Calculated properties

| Compound | Symmetry | Method | Electronic DOS in a window of about ±0.2 eV centered on the Fermi energy [states/eV per atom] |
|---|---|---|---|
| Pt₃NiAl₄ | R3 | DFT (PBE) | 0.208 |